Task: estimate the r2SCAN+rVV10 result for a C-for-As substitution (C_{As}) in cubic ordered AlSb0.75As0.25 (P-43m) (alloy with an ordered atomic arrangement).
Answer: number of unpaired spins in charge state 0 1, number of unpaired spins in charge state -1 0.0 and local magnetic moment on the C atom in charge state 0, within its PAW sphere 0.00 Bohr magnetons

Task: estimate the harmonic transition-state theory on r2SCAN+rVV10//rev-vdW-DF2 result for the reaction Rh(EtCp)(chd)* → Rh(cyclo[CH2CHCHCHCHCH])(EtCp)* + H* on Rh(100) (chd: 1,3-cyclohexadiene) (remark: the same calculation in rev-vdW-DF2 missed its lab check on barriers; a lower path, on which other bonds change too, may exist).
Answer: log10 of the forward rate coefficient in s⁻¹ at 200 °C 2.2, log10 of the forward rate coefficient in s⁻¹ at 300 °C 4.0, log10 of the forward rate coefficient in s⁻¹ at 400 °C 5.3 and log10 of the fraction of gas-phase collisions with the surface that lead to reaction at 300 °C 0.0

Task: estimate the PBE0-D3(BJ) on r2SCAN+rVV10 geometries result for one Xe atom in hydrogenated amorphous silicon, with 10% H (modelled as H12Si108) (at one cell's bottleneck, in a ring of 16 Si atoms, centred 1.33 Å from the nearest atom of the undisturbed glass, closest contact Xe to H 2.43 Å) (remark: not checked against measurements; a learned potential made the glass).
Answer: Ea for permeation (highest transition state on the easiest route through the glass vs. the free gas) 2.81 eV and migration energy Em (deepest site to the peak of the lowest-barrier path across the glass) 2.45 eV

Task: estimate the r2SCAN+rVV10 result for hexafluoroacetylacetone (enol) adsorbed on bare TiN(111), ending in Ti (coverage 1.08 per nm², intact) (remark: this method missed its lab check; the slab's magnetism is unchecked; the slab's magnetism is probably much exaggerated; at best metastable, as a reacted form is lower in r2SCAN+rVV10).
Answer: E_ads (negative for stable adsorption) -5.24 eV

Q: What does LAK on r2SCAN geometries give for an O atom (bonded to 2 In and 1 Ga; 2.74 Å from the defect) at an O vacancy (charge +2; the missing O was bonded to 2 In and 1 Ga; nearest metals In at 2.2 Å, In at 2.2 Å, Ga at 2.9 Å, In at 3.1 Å and Ga at 3.2 Å) in In-Ga-O in the amorphous phase (In:Ga at. ratio 2:1) (remark: such values missed their lab check; a learned potential made the glass)?
A: The nuclear quadrupole coupling constant C_Q of ¹⁷O is 4.87 MHz.

Q: What does optB88-vdW//rev-vdW-DF2 give for RhCl3* → RhCl2* + Cl* on Si-terminated RhSi(011) (MnP type, b < a < c) with 8.2 I nm⁻² preadsorbed (periodic surface cell of 1.58 square nanometres) (remark: the same calculation in rev-vdW-DF2 missed its lab check on clean surfaces' barriers; the saddle has no imaginary mode on a rigid slab)?
A: The saddle-point energy with respect to the gaseous reactant is -2.01 eV and the ΔETS relative to the clean surface (gas-phase reference for both) is 2.43 eV.

Task: estimate the DFT (PBEsol) result for Mg,Ta co-doped antipolar orthorhombic Pbca HfO2 with 6.25% Mg and 12.5% Ta on the cation sites (zero stress, one Hf26Ta4Mg2O64 special quasirandom structure (SQS)) (remark: not checked against measurements).
Answer: shortest pseudocubic lattice parameter 4.969 Å, intermediate pseudo-cubic cell parameter 5.030 Å and largest of the three pseudocubic cell lengths 5.197 Å

Q: What does HSE06 hybrid DFT give for a Si-for-Mg substitution (Si_{Mg}) in tetragonal ordered Mg0.5Zn0.5Se (P-4m2) (atomically ordered alloy, each species in equilibrium with its pure elemental phase) (remark: not checked against measurements)?
A: The formation energy with the Fermi level at midgap is 2.95 eV, the energetically most favorable charge state, Fermi level halfway between VBM and CBM is 2 e, the energy of formation for net charge +2 with the electron chemical potential at the VBM is 0.01 eV and the energy of formation for net charge 0 with the electron chemical potential at the VBM is 4.11 eV.

Q: What does HSE06 on r2SCAN geometries give for an O atom (bonded to 1 Ga and 3 Zn at 1.87 to 2.06 Å) (the lower in coupling of 2 such) in Ga-Zn-O in the amorphous phase (Ga:Zn at. ratio 1:2) (non-defective cell, melt-quench realization 6) (remark: such values missed their lab check; a learned potential made the glass)?
A: The nuclear quadrupole coupling constant C_Q of ¹⁷O is -3.81 MHz.

Task: estimate the r2SCAN+rVV10 result for initially bare Au(111), after adsorbing 6.9 Cl per nm² (0.87 nm² cell) (remark: a rebuilt layer, which a real surface needn't reach).
Answer: mean Bader charge per added chlorine atom bonded to 2 Au -0.37 e and d_Cl-Au (avg.), added Cl bound to 2 Au 2.469 Å

Task: estimate the HSE06-D3(BJ)//r2SCAN+rVV10 result for the reaction CH3* + H* → CH4(g) (recombinative desorption) at two neighbouring top atoms (Ga-CH3 and Ga-H) on otherwise H-covered Al0.5Ga0.5N(0001) (H on three top atoms in four, 1.02 nm² cell) (remark: r2SCAN+rVV10 missed its lab check on barriers; one random arrangement of the alloy).
Answer: reaction barrier 2.53 eV and reverse barrier height measured from the adsorbed product state 0.47 eV

Task: estimate the HISS result for C on O's site with added H near the interface of amorphous HfO2 on amorphous In3GaZn2O8 (0.5 Å into the amorphous In3GaZn2O8 from interface 1) (remark: one site in one model; not checked against measurements).
Answer: binding energy of H relative to a free H atom (positive if bound), charge state -1 before and after binding 4.19 eV

Q: What does r2SCAN-D4/SMD//B3LYP-D4 give for the breaking of the germanium-germanium bond in Ge(GeH3)(OH)F-GeH3 (a molecular model of germanium) by the OH⁻ ion in water (plus 3 explicit H2O, etchant conc. 1 M, proceeding associatively) (remark: this method missed its lab check)?
A: The G(product complex) − G(separated reactants) at 25 °C is -23.4 kJ mol⁻¹.

Q: What does PBEsol on r2SCAN geometries give for Cr diffusing interstitially in hexagonal niobium disilicide (P6222) (remark: not checked against measurements)?
A: The migration barrier Em (∥ [001]) is 1.67 eV, the migration barrier in all three dimensions is 1.82 eV and the solution energy at the highest saddle point, relative to bulk Cr is 4.48 eV.

Q: What does HISS give for interstitial hydrogen near the interface of SiO2 with Si0.5Ge0.5(001) pseudomorphically strained to Si (z = 0.6 Å into a-SiO2 (z = 0 at interface 1), nearest bonded atoms 2 Si at q = +1 and 1 Si at q = -1) (remark: one site in one model; its rebonding leaves an atom further out short of a bond; the same calculation in HSE06 missed its lab check)?
A: The (+1/-1) charge transition level above the VBM of Si0.5Ge0.5 is 0.40 eV.

Q: What does DD-PBE0 + transition-state theory with r2SCAN prefactors give for a-InGaZnO (In:Ga:Zn = 3:1:1) with one O atom replaced by Cl (average over sites) (remark: a learned potential made the glass; not checked against measurements; a lower hop is often missed; one hop doesn't show how mobile it is)?
A: The log10 k_hop for Cl relocating by its lowest-barrier hop, k in s⁻¹, q = +1, 100 °C is -11.1, the log10 k_hop for Cl relocating by its lowest-barrier hop, k in s⁻¹, q = +1, 250 °C is -4.2 and the log10 k_hop for Cl relocating by its lowest-barrier hop, k in s⁻¹, q = +1, 400 °C is -0.4.

Q: What does PBEsol ΔSCF on r2SCAN+rVV10 geometries give for a surface Hf atom (bonded to 5 O and H, and to C of the adsorbate; 0.8 Å below the adsorbate-free surface's top heavy atom) beside intact adsorbed GaEt3 on clean (001) face of HfO2 in the monoclinic phase (adsorption density 0.95 nm⁻²) (remark: its lab check passed, but had no case like this; the surface is metastable, as it has a lower form; less sure for a transition metal in a compound)?
A: The ΔEB(Hf 4f7/2) relative to the substrate line is 0.02 eV.

Task: estimate the RPBE result for titanium at the Σ5 (310)[001] symmetric tilt grain boundary in fcc aluminum (one segregated atom for every 1.01 nm² of boundary) (remark: only its sign in r2SCAN was checked against measurements; may depend on the cell's size).
Answer: free-surface minus interface segregation energy per solute atom (Rice-Wang, negative = embrittling), with the most stable site on either fracture surface 0.15 eV

Q: What does r2SCAN meta-GGA give for F interstitial near the amorphous Al2O3/amorphous InGaZnO4 interface (in a-InGaZnO4, 6.3 Å from interface 2, nearest neighbours 2 In (q = +1) and 2 In + 1 Zn (q = -1)) (remark: one site in one model; includes a wider rearrangement of the stack; involves a charge at which the stack's own anions bond to each other; the defect moves or rebonds away from this site; not converged with the cell's size; its depth differs with its charge; the same calculation in HSE06 missed its lab check)?
A: The (+1/-1) charge transition level above the a-InGaZnO4 VBM is 0.39 eV.

Q: What does r2SCAN+rVV10//rev-vdW-DF2 give for the reaction Ni(CH2CHCH2)(Cp)* → Ni(CH2CHCH)(Cp)* + H* on Si-terminated NiSi2(111) precovered with 15.6 Ni per nm² (1.15 nm² cell) (remark: the same calculation in rev-vdW-DF2 missed its lab check on clean surfaces' barriers; it binds differently on the clean surface)?
A: The ΔETS relative to the clean surface (gas-phase reference for both) is -1.18 eV.

Q: What does r2SCAN+rVV10 on rescaled r2SCAN geometries give for Br diffusing interstitially in cubic rhodium aluminide (Pm-3m) (remark: not checked against measurements; the small cell strains the interstitial, raising its energy; the small cell strains the saddle, raising its energy)?
A: The migration barrier for 3D diffusion without ZPE correction is 0.71 eV and the ZPE-corrected 3D migration barrier (ZPE from r2SCAN) is 0.70 eV.

Task: estimate the r2SCAN on HSE06 geometries result for a F-for-O substitution complexed with a Hf-for-Y substitution (F_{O}–Hf_{Y}) in C-type yttrium(III) oxide (charge -1, spin 1/2, on the Y site with 6 O at a mean 2.28 Å, about C1 symmetry, nucleus: Y with 6 O at 2.24 to 2.38 Å, 3.71 Å from the atom with the most spin).
Answer: spin-up minus spin-down electron count in the atom's Voronoi cell 0.130 electrons

Task: estimate the r2SCAN on r2SCAN+rVV10 geometries result for the reaction Si-O + H2 → Si-H + H-O of one molecule with one Si-O bond in densified a-SiO2 (at the bond with the lowest-energy activated complex found) (remark: barely checked against measurements; the glass is a bond-switching model; probably about 0.2 eV too low, to judge by coupled cluster on molecules).
Answer: reaction barrier measured from the molecule's most stable state beside the bond 1.66 eV

Q: What does r2SCAN meta-GGA give for N off-centre on a vacant Ni site in NiSi (Pnma) (MnP type structure, 96-site supercell)?
A: The net Bader charge of nitrogen is -2.19 e, the shortest N-Si interatomic distance is 1.80 Å, the off-center displacement of N is 1.03 Å, the N coordination number (CN) is 4, the Ω_rel is 3.0 Å^3 and the algebraically smallest principal value of the double-force tensor is -0.8 eV.